DFT results

DD-RSH-CAM gives Pb-site Ca in B1 PbS a shortest Ca–S bond length, q = 0 of 2.86 Å and a Ca displacement from the ideal lattice site, charge state 0 of 0.01 Å.